With r²SCAN+rVV10, we obtain for the reaction Si-O + NH3 → Si-NH2 + H-O of one molecule with one Si-O bond in amorphous-phase ZrSiO₄ (reaction at the bond whose TS lies lowest of those examined) (remark: barely checked against measurements; a learned potential made the glass; probably about 0.2 eV too low, to judge by coupled cluster on molecules; the search is unsure in glasses with a metal; a higher saddle may lie on the way; includes the molecule's move from another atom, where it may react more easily) an activation energy Ea from the lowest-energy pre-reaction state at the bond of 1.17 eV.